crystal & symmetry & system & functional & E$_{form}$ [eV atom⁻¹] \\
\hline
Rh-Pt compound Rh$_2$Pt & Pnma & - & r²SCAN & -0.02 \\
scandium magnesium oxide Sc$_2$MgO & P6$_3$/mmc & - & r²SCAN & -1.56 \\
Ca2IrSi & Amm2 & - & r²SCAN & -0.64 \\
strontium zinc niobium oxide Sr$_3$ZnNb$_2$O$_9$ & P$\bar{3}$m1 & - & r²SCAN & -3.00 \\
Zr$_4$TiSiSb$_2$ & I4/mcm & - & r²SCAN & -0.86 \\
SrAg2GeSe4 & I-4 & - & r²SCAN & -0.68 \\
Cs15TlTa8I48 & Cm & - & r²SCAN+rVV10 & -1.10 \\
calcium nickel fluoride CaNiF$_6$ & R$\bar{3}$ & - & r²SCAN & -2.68 \\
Sr-Ag-In compound Sr$_{11}$Ag$_4$In$_9$ & Cmmm & - & r²SCAN & -0.46 \\
LaSe$_2$S & Cmcm & - & r²SCAN+D4 & -1.56 \\
Sc2PdAl8 & P4/mmm & - & LDA & -0.54 \\
ordered SnTe$_{0.75}$S$_{0.25}$ & Pmn2$_1$ & - & HSE & -0.27 \\
bcc Ta & - & ISPIN = 1 & r²SCAN+rVV10 & 0.00 \\
Rh-Zn compound RhZn & Pm$\bar{3}$m & - & r²SCAN & -0.43 \\